Calculated properties

amorphous In-Ga-Zn oxide (In:Ga:Zn = 3:2:1), O atom (bonded to 2 In and 1 Ga; 3.08 Å from the defect) at an O vacancy holding one H (charge +1; as H on metal; the missing O was bonded to 1 In, 1 Ga and 1 Zn; nearest metals Ga at 1.7 Å, In at 2.0 Å, Zn at 3.2 Å, Ga at 3.2 Å and In at 3.7 Å)
functional: HSE06 on r2SCAN geometries
remark: such values missed their lab check; a learned potential made the glass; includes a lasting rearrangement of the glass
quadrupole coupling C_Q of ¹⁷O: 3.73 MHz